Computed values

LAK + Landauer transport run on Ti at the Σ3 (112)[1-10] symmetric tilt grain boundary in fcc Cu, substituting for Cu, 3.19 solute atoms per nm² (remark: the same calculation in r2SCAN missed its lab check on pure metals' clean boundaries; may not be converged) finished: RA_doped − RA_clean = 0.378 fΩ m², area-normalized resistance = 0.487 fΩ m², average electron reflection coefficient = 35.4 %, areal Landauer conductance = 0.7268 ×10¹⁵ S/m²
LAK + Landauer transport run on B at the grain boundary of a Σ13 (431)[-111] symmetric tilt bicrystal of bcc Mo, interstitial, 3.95 solute atoms per nm² (remark: the same calculation in r2SCAN missed its lab check on pure metals' clean boundaries; the solute changed the boundary's structure; may not be converged) finished: RA_doped − RA_clean = -0.045 fΩ m², area-normalized resistance = 0.818 fΩ m², average electron reflection coefficient = 48.2 %, areal Landauer conductance = 0.5893 ×10¹⁵ S/m²
LAK + Landauer transport run on interstitial N at the asymmetric 70° grain boundary (10 -6 -4 1)/(8 -6 -2 -9) in hcp Ru, site ranked 2 of 130 from the most stable by a learned potential, 0.99 solute atoms per nm² (remark: the same calculation in r2SCAN missed its lab check on pure metals' clean boundaries) finished: RA_doped − RA_clean = 0.008 fΩ m², area-normalized resistance = 0.773 fΩ m², mean electron reflection probability for incidence from the (10 -6 -4 1) grain = 52.1 %, mean electron reflection probability for incidence from the (8 -6 -2 -9) grain = 57.9 %, areal Landauer conductance = 0.7111 ×10¹⁵ S/m²